Computed values

| formula | symmetry | system | functional | remark | result |
|---|---|---|---|---|---|
| LaB2C2 | P4/mbm | (201) surface | r²SCAN | - | workfunction 2.58 eV |
| Sm2Ge2O7 | C2/m | - | r²SCAN | 4f moments left out | net magnetic moment μ 0.00 μ_B/atom |